Relaxed structures from a DFT study of Cr on Ge's site at the 30° Shockley partial in Ge (Fd-3m)

They can include metastable forms and reference structures, such as a clean host or a free molecule. Learned potentials proposed many of the starting structures, and made any amorphous part.

The defect in the perfect supercell (CrGe575, charge -1, net moment 3 μB), relaxed in r2SCAN:
576
Lattice="20.8635 -19.6703 0 20.8635 19.6703 0 0 0 16.0607" pbc="T T T"
Ge 20.864 -17.211 0.001
Ge 23.181 -16.39 0
Ge 16.226 -13.935 0.001
Ge 23.183 -13.931 0.001
Ge 18.544 -13.114 0
Ge 25.499 -13.109 -0.001
Ge 11.589 -10.658 0
Ge 18.545 -10.655 0.001
Ge 25.505 -10.651 0
Ge 13.907 -9.837 0
Ge 20.863 -9.835 0
Ge 13.908 -7.378 0
Ge 20.864 -7.376 0.001
Ge 9.273 -6.557 0
Ge 16.226 -6.557 0
Ge 23.183 -6.559 -0.001
Ge 9.272 -4.098 0
Ge 16.226 -4.098 0
Ge 23.183 -4.1 0
Ge 30.131 -4.147 0
Ge 4.637 -3.278 0.001
Ge 11.59 -3.277 0
Ge 18.544 -3.278 0
Ge 4.636 -0.82 0
Ge 11.589 -0.818 0
Ge 18.544 -0.819 0
Ge 25.5 -0.827 0
Ge 39.411 -0.821 0.003
Ge 0.001 0 0.002
Ge 6.954 0.002 0
Ge 13.907 0.003 0
Ge 20.863 -0.001 0
Ge 27.819 -0.008 -0.002
Ge 34.762 -0.005 0.006
Ge 6.954 2.46 -0.001
Ge 13.905 2.462 -0.001
Ge 20.861 2.458 0
Ge 27.816 2.451 0
Ge 34.769 2.455 0.001
Ge 9.27 3.284 0
Ge 16.223 3.283 0
Ge 23.18 3.276 0
Ge 30.134 3.272 0
Ge 37.088 3.276 0.001
Ge 23.179 5.735 0
Ge 30.134 5.731 0
Ge 18.539 6.559 -0.001
Ge 25.498 6.554 0
Ge 32.452 6.553 0
Ge 25.498 9.013 0
Ge 20.858 9.834 0
Ge 27.816 9.833 0
Ge 27.819 12.292 0
Ge 23.183 13.113 0
Ge 23.183 15.572 0.001
Ge 16.223 13.076 0.058
Ge 19.702 -16.393 2.008
Ge 19.703 -13.934 2.008
Ge 26.66 -13.929 2.006
Ge 15.065 -13.115 2.008
Ge 22.021 -13.113 2.007
Ge 15.067 -10.656 2.008
Ge 22.023 -10.654 2.008
Ge 28.979 -10.647 2
Ge 10.43 -9.837 2.008
Ge 17.384 -9.836 2.008
Ge 24.341 -9.834 2.006
Ge 31.298 -9.823 1.994
Ge 10.432 -7.378 2.007
Ge 17.385 -7.377 2.008
Ge 24.343 -7.376 2.008
Ge 31.268 -7.362 1.972
Ge 12.749 -6.557 2.007
Ge 19.703 -6.557 2.008
Ge 26.664 -6.564 1.996
Ge 33.599 -6.57 1.979
Ge 5.796 -4.099 2.008
Ge 12.749 -4.098 2.007
Ge 19.704 -4.098 2.008
Ge 26.659 -4.105 2.008
Ge 33.598 -4.112 1.997
Ge 8.114 -3.277 2.008
Ge 15.067 -3.277 2.007
Ge 22.022 -3.28 2.007
Ge 28.979 -3.293 1.996
Ge 35.915 -3.29 2.002
Ge 1.161 -0.819 2.009
Ge 8.114 -0.818 2.008
Ge 15.066 -0.818 2.007
Ge 22.021 -0.822 2.008
Ge 28.976 -0.833 2.005
Ge 35.929 -0.83 2.007
Ge 3.478 0.002 2.008
Ge 10.431 0.004 2.008
Ge 17.384 0.002 2.007
Ge 24.341 -0.004 2.007
Ge 31.295 -0.012 2.003
Ge 38.245 -0.004 2.008
Ge 31.293 2.448 2.006
Ge 3.478 2.461 2.008
Ge 10.43 2.462 2.007
Ge 17.382 2.461 2.007
Ge 24.339 2.455 2.007
Ge 38.248 2.455 2.008
Ge 5.795 3.282 2.007
Ge 12.747 3.286 2.007
Ge 19.701 3.28 2.007
Ge 26.658 3.274 2.007
Ge 33.61 3.274 2.009
Ge 12.742 5.745 2.002
Ge 19.7 5.739 2.006
Ge 26.657 5.733 2.008
Ge 33.611 5.733 2.008
Ge 8.113 6.565 2.005
Ge 15.06 6.567 2.004
Ge 22.019 6.556 2.008
Ge 28.975 6.553 2.008
Ge 15.049 9.03 1.995
Ge 22.02 9.015 2.007
Ge 28.976 9.012 2.008
Ge 17.376 9.828 2.006
Ge 24.338 9.834 2.008
Ge 17.421 12.284 2.045
Ge 24.342 12.293 2.008
Ge 19.727 13.117 2.015
Ge 26.66 13.112 2.008
Ge 19.705 15.575 2.008
Ge 22.023 16.393 2.009
Ge 20.863 -17.212 4.016
Ge 23.18 -16.391 4.015
Ge 16.225 -13.936 4.016
Ge 23.182 -13.932 4.015
Ge 18.543 -13.115 4.016
Ge 25.499 -13.111 4.014
Ge 11.589 -10.658 4.015
Ge 18.544 -10.656 4.016
Ge 25.501 -10.652 4.014
Ge 13.907 -9.836 4.016
Ge 20.861 -9.835 4.015
Ge 27.819 -9.833 4.011
Ge 13.907 -7.377 4.015
Ge 20.861 -7.376 4.016
Ge 27.816 -7.374 4.012
Ge 9.274 -6.558 4.015
Ge 16.225 -6.557 4.015
Ge 23.179 -6.559 4.014
Ge 30.138 -6.564 4.004
Ge 9.273 -4.098 4.015
Ge 16.226 -4.098 4.015
Ge 23.18 -4.1 4.016
Ge 30.13 -4.106 4.012
Ge 37.084 -4.098 4.011
Ge 4.637 -3.277 4.016
Ge 11.59 -3.277 4.015
Ge 18.544 -3.278 4.015
Ge 25.5 -3.283 4.013
Ge 32.449 -3.289 4.01
Ge 4.638 -0.819 4.016
Ge 11.59 -0.818 4.015
Ge 18.543 -0.819 4.015
Ge 25.499 -0.825 4.015
Ge 32.45 -0.83 4.014
Ge 39.407 -0.822 4.015
Ge -0.002 0 4.016
Ge 6.955 0.003 4.016
Ge 13.908 0.003 4.015
Ge 20.862 0 4.015
Ge 27.819 -0.007 4.013
Ge 34.768 -0.007 4.014
Ge 6.955 2.461 4.015
Ge 13.905 2.462 4.014
Ge 20.861 2.458 4.015
Ge 27.816 2.452 4.015
Ge 34.77 2.452 4.015
Ge 9.272 3.284 4.015
Ge 16.223 3.283 4.014
Ge 23.18 3.276 4.015
Ge 30.134 3.271 4.014
Ge 37.087 3.275 4.015
Ge 9.27 5.742 4.013
Ge 16.22 5.744 4.012
Ge 23.179 5.735 4.015
Ge 30.134 5.731 4.015
Ge 11.588 6.564 4.013
Ge 18.54 6.556 4.015
Ge 25.498 6.554 4.015
Ge 32.452 6.553 4.016
Ge 11.579 9.022 4.008
Ge 18.54 9.015 4.016
Ge 25.498 9.012 4.015
Ge 13.9 9.837 4.013
Ge 20.86 9.834 4.016
Ge 27.817 9.832 4.015
Ge 13.893 12.294 4
Ge 20.874 12.293 4.023
Ge 27.821 12.291 4.014
Ge 16.213 13.114 4.019
Ge 23.19 13.113 4.02
Ge 23.183 15.572 4.016
Ge 18.54 16.39 4.015
Ge 19.702 -16.393 6.023
Ge 19.703 -13.934 6.023
Ge 26.659 -13.93 6.023
Ge 15.065 -13.116 6.023
Ge 22.021 -13.113 6.023
Ge 15.066 -10.657 6.023
Ge 22.022 -10.654 6.023
Ge 28.974 -10.65 6.023
Ge 10.43 -9.837 6.023
Ge 17.384 -9.836 6.023
Ge 24.34 -9.835 6.023
Ge 10.432 -7.378 6.023
Ge 17.383 -7.377 6.023
Ge 24.339 -7.376 6.023
Ge 31.287 -7.374 6.023
Ge 12.749 -6.557 6.023
Ge 19.7 -6.557 6.023
Ge 26.659 -6.561 6.023
Ge 33.609 -6.561 6.023
Ge 5.797 -4.098 6.023
Ge 12.749 -4.098 6.023
Ge 19.702 -4.098 6.023
Ge 26.657 -4.102 6.023
Ge 33.605 -4.103 6.023
Ge 8.114 -3.277 6.023
Ge 15.067 -3.277 6.023
Ge 22.021 -3.28 6.023
Ge 28.977 -3.286 6.023
Ge 35.924 -3.283 6.023
Ge 1.159 -0.82 6.023
Ge 8.114 -0.818 6.023
Ge 15.066 -0.818 6.023
Ge 22.021 -0.821 6.023
Ge 28.974 -0.827 6.023
Ge 35.928 -0.825 6.023
Ge 3.477 0.001 6.023
Ge 10.432 0.003 6.023
Ge 17.384 0.003 6.023
Ge 24.341 -0.003 6.023
Ge 31.293 -0.008 6.023
Ge 38.246 -0.003 6.023
Ge 3.477 2.46 6.023
Ge 10.43 2.462 6.023
Ge 17.382 2.463 6.023
Ge 24.339 2.455 6.023
Ge 31.293 2.451 6.023
Ge 38.248 2.456 6.023
Ge 5.795 3.281 6.023
Ge 12.748 3.283 6.023
Ge 19.701 3.278 6.023
Ge 26.658 3.274 6.023
Ge 33.61 3.273 6.023
Ge 12.743 5.742 6.023
Ge 19.7 5.737 6.023
Ge 26.657 5.733 6.023
Ge 33.611 5.732 6.023
Ge 8.113 6.562 6.023
Ge 15.062 6.561 6.023
Ge 22.02 6.555 6.023
Ge 28.975 6.552 6.023
Ge 15.059 9.02 6.023
Ge 22.02 9.013 6.023
Ge 28.976 9.011 6.023
Ge 10.43 9.838 6.023
Ge 17.379 9.835 6.023
Ge 24.34 9.833 6.023
Ge 17.38 12.293 6.023
Ge 24.351 12.292 6.023
Ge 19.702 13.113 6.023
Ge 26.667 13.113 6.023
Ge 19.702 15.572 6.023
Ge 22.021 16.391 6.023
Ge 20.863 -17.212 8.031
Ge 23.18 -16.391 8.031
Ge 16.225 -13.936 8.03
Ge 23.182 -13.932 8.031
Ge 18.543 -13.115 8.031
Ge 25.499 -13.111 8.031
Ge 11.589 -10.658 8.031
Ge 18.544 -10.656 8.03
Ge 25.501 -10.652 8.031
Ge 13.907 -9.836 8.03
Ge 20.861 -9.835 8.03
Ge 27.819 -9.833 8.035
Ge 13.908 -7.378 8.031
Ge 20.861 -7.376 8.029
Ge 27.815 -7.374 8.033
Ge 9.274 -6.557 8.031
Ge 16.225 -6.557 8.031
Ge 23.179 -6.559 8.031
Ge 30.137 -6.564 8.041
Ge 9.273 -4.098 8.031
Ge 16.226 -4.098 8.031
Ge 23.18 -4.1 8.03
Ge 30.129 -4.106 8.034
Ge 37.084 -4.098 8.034
Ge 4.637 -3.277 8.03
Ge 11.591 -3.277 8.031
Ge 18.543 -3.278 8.03
Ge 25.499 -3.283 8.032
Ge 32.449 -3.289 8.036
Ge 4.638 -0.819 8.03
Ge 11.59 -0.818 8.031
Ge 18.543 -0.818 8.03
Ge 25.499 -0.825 8.031
Ge 32.45 -0.83 8.032
Ge 39.407 -0.822 8.031
Ge -0.002 0 8.03
Ge 6.955 0.003 8.03
Ge 13.908 0.003 8.031
Ge 20.862 0 8.031
Ge 27.819 -0.007 8.033
Ge 34.768 -0.007 8.032
Ge 6.955 2.461 8.031
Ge 13.905 2.462 8.032
Ge 20.861 2.458 8.031
Ge 27.816 2.452 8.031
Ge 34.77 2.452 8.031
Ge 9.272 3.284 8.031
Ge 16.223 3.283 8.031
Ge 23.18 3.276 8.031
Ge 30.134 3.271 8.032
Ge 37.087 3.275 8.031
Ge 9.27 5.742 8.033
Ge 16.22 5.743 8.033
Ge 23.179 5.735 8.031
Ge 30.134 5.731 8.031
Ge 11.588 6.564 8.032
Ge 18.54 6.557 8.031
Ge 25.498 6.554 8.031
Ge 32.452 6.553 8.03
Ge 11.579 9.022 8.038
Ge 18.54 9.015 8.03
Ge 25.498 9.013 8.031
Ge 13.9 9.837 8.033
Ge 20.86 9.834 8.03
Ge 27.817 9.833 8.031
Ge 13.893 12.294 8.045
Ge 20.874 12.293 8.023
Ge 27.821 12.292 8.032
Ge 16.213 13.114 8.027
Ge 23.19 13.113 8.026
Ge 23.183 15.572 8.03
Ge 18.54 16.39 8.031
Ge 19.702 -16.393 10.038
Ge 19.703 -13.934 10.038
Ge 26.66 -13.929 10.039
Ge 15.065 -13.115 10.038
Ge 22.021 -13.113 10.039
Ge 15.067 -10.656 10.038
Ge 22.023 -10.654 10.038
Ge 28.979 -10.646 10.046
Ge 10.43 -9.837 10.038
Ge 17.384 -9.835 10.038
Ge 24.34 -9.834 10.04
Ge 10.432 -7.378 10.039
Ge 17.385 -7.377 10.038
Ge 24.343 -7.375 10.037
Ge 12.749 -6.557 10.039
Ge 19.703 -6.557 10.038
Ge 26.664 -6.564 10.049
Ge 5.796 -4.099 10.038
Ge 12.749 -4.098 10.038
Ge 19.704 -4.098 10.038
Ge 26.659 -4.105 10.038
Ge 33.598 -4.112 10.049
Ge 8.114 -3.277 10.038
Ge 15.067 -3.277 10.038
Ge 22.023 -3.28 10.039
Ge 28.979 -3.292 10.049
Ge 35.916 -3.29 10.044
Ge 1.161 -0.818 10.037
Ge 8.114 -0.818 10.038
Ge 15.066 -0.818 10.038
Ge 22.022 -0.822 10.038
Ge 28.976 -0.833 10.04
Ge 35.929 -0.83 10.038
Ge 3.478 0.002 10.038
Ge 10.431 0.003 10.038
Ge 17.384 0.002 10.038
Ge 24.341 -0.004 10.039
Ge 31.295 -0.013 10.043
Ge 38.245 -0.003 10.038
Ge 31.294 2.448 10.04
Ge 3.478 2.461 10.038
Ge 10.43 2.462 10.039
Ge 17.382 2.461 10.039
Ge 24.339 2.455 10.038
Ge 38.248 2.455 10.038
Ge 5.795 3.282 10.039
Ge 12.747 3.286 10.039
Ge 19.701 3.28 10.039
Ge 26.658 3.274 10.039
Ge 33.609 3.274 10.037
Ge 12.742 5.745 10.044
Ge 19.7 5.739 10.04
Ge 26.657 5.733 10.039
Ge 33.611 5.733 10.038
Ge 8.113 6.565 10.041
Ge 15.06 6.567 10.042
Ge 22.019 6.556 10.038
Ge 28.975 6.553 10.039
Ge 22.02 9.015 10.039
Ge 28.976 9.012 10.039
Ge 17.376 9.828 10.04
Ge 24.338 9.834 10.038
Ge 17.421 12.285 10.001
Ge 24.342 12.293 10.038
Ge 19.727 13.118 10.031
Ge 26.66 13.113 10.038
Ge 19.705 15.575 10.038
Ge 22.023 16.393 10.037
Ge 31.298 -9.823 10.052
Ge 31.268 -7.362 10.073
Ge 33.598 -6.57 10.066
Ge 15.049 9.029 10.05
Ge 20.864 -17.211 12.045
Ge 23.181 -16.39 12.046
Ge 16.226 -13.935 12.045
Ge 23.183 -13.931 12.046
Ge 18.544 -13.113 12.046
Ge 25.499 -13.109 12.047
Ge 11.59 -10.658 12.046
Ge 18.545 -10.655 12.045
Ge 25.505 -10.651 12.046
Ge 13.907 -9.837 12.046
Ge 20.863 -9.835 12.046
Ge 13.908 -7.378 12.046
Ge 20.864 -7.376 12.045
Ge 27.846 -7.369 12.049
Ge 9.273 -6.557 12.046
Ge 16.226 -6.557 12.046
Ge 23.183 -6.559 12.046
Ge 9.272 -4.098 12.046
Ge 16.226 -4.098 12.046
Ge 23.183 -4.1 12.046
Ge 30.131 -4.146 12.045
Ge 4.637 -3.278 12.045
Ge 11.59 -3.277 12.046
Ge 18.544 -3.278 12.046
Ge 25.503 -3.285 12.048
Ge 4.636 -0.82 12.046
Ge 11.59 -0.818 12.046
Ge 18.544 -0.819 12.046
Ge 25.5 -0.826 12.046
Ge 39.411 -0.821 12.043
Ge 0.001 0 12.044
Ge 6.954 0.002 12.046
Ge 13.907 0.003 12.046
Ge 20.863 -0.001 12.046
Ge 27.819 -0.008 12.047
Ge 34.762 -0.005 12.04
Ge 6.954 2.46 12.046
Ge 13.905 2.462 12.046
Ge 20.861 2.458 12.046
Ge 27.816 2.451 12.046
Ge 34.769 2.455 12.045
Ge 9.27 3.284 12.046
Ge 16.223 3.283 12.046
Ge 23.18 3.277 12.046
Ge 30.134 3.272 12.046
Ge 37.088 3.277 12.045
Ge 9.269 5.742 12.05
Ge 16.219 5.742 12.048
Ge 23.179 5.735 12.046
Ge 30.134 5.731 12.046
Ge 11.583 6.573 12.049
Ge 18.539 6.559 12.047
Ge 25.498 6.554 12.046
Ge 32.452 6.553 12.046
Ge 25.498 9.013 12.046
Ge 20.858 9.835 12.046
Ge 27.816 9.833 12.046
Ge 20.865 12.293 12.048
Ge 27.819 12.292 12.046
Ge 16.223 13.076 11.988
Ge 23.183 13.113 12.046
Ge 23.183 15.572 12.045
Ge 18.546 16.39 12.05
Ge 27.82 -9.827 12.056
Ge 37.088 -4.104 12.053
Ge 32.445 -3.308 12.065
Ge 32.449 -0.845 12.053
Ge 11.563 9.031 12.082
Ge 18.538 9.019 12.051
Ge 13.881 9.858 12.055
Ge 13.825 12.313 12.124
Ge 30.185 -6.609 12.158
Ge 19.71 -16.384 14.054
Ge 19.708 -13.927 14.053
Ge 26.661 -13.931 14.053
Ge 15.066 -13.116 14.053
Ge 22.025 -13.109 14.054
Ge 15.067 -10.657 14.053
Ge 22.026 -10.651 14.053
Ge 29.002 -10.64 14.053
Ge 10.43 -9.837 14.053
Ge 17.385 -9.836 14.053
Ge 24.343 -9.832 14.053
Ge 31.278 -9.702 14.053
Ge 10.431 -7.378 14.053
Ge 17.386 -7.377 14.053
Ge 24.347 -7.373 14.053
Ge 31.699 -7.234 14.052
Ge 12.749 -6.557 14.053
Ge 19.704 -6.558 14.053
Ge 26.668 -6.567 14.053
Cr 35.319 -5.952 14.053
Ge 33.575 -4.207 14.053
Ge 5.796 -4.099 14.053
Ge 12.749 -4.098 14.053
Ge 19.704 -4.098 14.053
Ge 26.667 -4.107 14.053
Ge 8.113 -3.277 14.053
Ge 15.067 -3.277 14.053
Ge 22.023 -3.281 14.053
Ge 28.989 -3.295 14.053
Ge 35.894 -3.221 14.053
Ge 1.159 -0.82 14.053
Ge 8.113 -0.819 14.053
Ge 15.066 -0.818 14.053
Ge 22.022 -0.822 14.053
Ge 28.975 -0.836 14.053
Ge 35.946 -0.771 14.053
Ge 3.476 0.001 14.053
Ge 10.431 0.003 14.053
Ge 17.384 0.002 14.053
Ge 24.341 -0.004 14.053
Ge 31.291 -0.011 14.054
Ge 38.269 0.015 14.054
Ge 31.293 2.449 14.054
Ge 3.477 2.458 14.053
Ge 10.429 2.462 14.053
Ge 17.382 2.461 14.053
Ge 24.339 2.455 14.053
Ge 38.257 2.47 14.053
Ge 5.793 3.281 14.053
Ge 12.746 3.285 14.053
Ge 19.701 3.279 14.053
Ge 26.658 3.274 14.053
Ge 33.609 3.273 14.054
Ge 12.74 5.743 14.053
Ge 19.7 5.738 14.053
Ge 26.657 5.733 14.053
Ge 33.612 5.733 14.053
Ge 8.11 6.572 14.053
Ge 15.058 6.566 14.053
Ge 22.019 6.556 14.053
Ge 28.975 6.553 14.053
Ge 15.045 9.024 14.053
Ge 22.02 9.015 14.053
Ge 28.976 9.012 14.053
Ge 17.366 9.838 14.053
Ge 24.338 9.834 14.053
Ge 17.379 12.301 14.054
Ge 24.343 12.293 14.054
Ge 19.703 13.117 14.053
Ge 26.66 13.113 14.053
Ge 19.71 15.573 14.053
Ge 22.026 16.392 14.054
Ge 30.186 -6.609 15.948
Ge 32.445 -3.308 16.041
Ge 11.563 9.031 16.024
Ge 13.825 12.313 15.982
Ge 27.82 -9.827 16.051
Ge 27.846 -7.369 16.057
Ge 37.088 -4.105 16.054
Ge 25.503 -3.285 16.058
Ge 32.449 -0.845 16.054
Ge 9.269 5.742 16.056
Ge 16.219 5.742 16.059
Ge 11.583 6.573 16.058
Ge 18.538 9.019 16.056
Ge 13.881 9.858 16.051
Ge 20.865 12.293 16.059
Ge 18.546 16.389 16.057
